DFT results

Calculations on a Na-for-C substitution (Na_C) in 4H-SiC in P63mc (4H, C(h) site, q = +3, Na off-site in an interstitial-vacancy-like geometry) with HSE06 (remark: from a small supercell, whose images affect the defect strongly) yield a distance r(Na–C) to the 3rd–4th nearest C (counting atoms neighbouring Na or its initial position) of 2.45 Å, a Na–C stretching force constant for the 3rd to 4th nearest C among the neighbors of Na and of its initial site of 1.4 eV/Å², a sodium–silicon separation for the 4th closest Si in the combined coordination environment of Na and its unrelaxed site of 3.07 Å and a radial force constant for the 4th shortest Na–Si contact (counting Si atoms neighbouring Na or its unrelaxed site) of 1.0 eV/Å².